{"formula": "Zr4SnSiGe2", "sg": "#8", "xc": "GGA-PBEsol", "cell volume per atom [Å3/atom]": 19.0}
{"formula": "LiAlSiGeO6", "sg": "#3", "xc": "LDA", "cell volume per atom [Å3/atom]": 13.8}
{"formula": "InGa2AsSb2", "sg": "#44", "xc": "r2SCAN+D4", "cell volume per atom [Å3/atom]": 28.3}
{"formula": "LaNi9In2", "sg": "#127", "xc": "GGA-PBEsol", "cell volume per atom [Å3/atom]": 13.5}
{"formula": "Ru3Ni", "sg": "#187", "xc": "GGA-PBEsol", "cell volume per atom [Å3/atom]": 12.7}
{"formula": "Ti6NO2", "sg": "#162", "xc": "MACE-MPA-0 (machine-learned potential)", "cell volume per atom [Å3/atom]": 12.2}
{"formula": "IrPd8", "sg": "I4/mmm", "xc": "SevenNet-0 (machine-learned potential)", "cell volume per atom [Å3/atom]": 15.4}
{"formula": "Au2PdSn", "sg": "#119", "xc": "r2SCAN+SOC", "cell volume per atom [Å3/atom]": 17.7}
{"formula": "BaPdSi3", "sg": "#107", "xc": "MACE-MPA-0 (machine-learned potential)", "cell volume per atom [Å3/atom]": 20.2}
{"formula": "Cu3Al4", "sg": "#160", "xc": "EAM (force field)", "cell volume per atom [Å3/atom]": 13.6}
{"formula": "HfWPd2Si2", "sg": "#31", "xc": "SevenNet-0 (machine-learned potential)", "cell volume per atom [Å3/atom]": 15.3}
{"formula": "Fr2KAlCl6", "sg": "Fm-3m", "xc": "PET-MAD-S 1.6 (machine-learned potential)", "cell volume per atom [Å3/atom]": 30.5}